DFT results

Calculations on pseudobrookite Ga2TiO5 with r2SCAN meta-GGA yield a mean Bader charge (Ga) of 2.03 e, a mean Bader charge (Ti) of 2.35 e and a mean Bader charge (O) of -1.28 e.
With r²SCAN+rVV10, we obtain for Ba2MgAsP (space group Cmc21) a mean Bader charge (Ba) of 1.29 e, a mean Bader charge (Mg) of 1.55 e, a mean Bader charge (As) of -2.07 e and a mean Bader charge (P) of -2.05 e.